Calculated properties

DFT-PBEsol predicts that AgCuAl2 in P-6m2 (remark: without LO-TO splitting) has a highest-frequency Γ mode without LO–TO splitting of 291 cm⁻¹.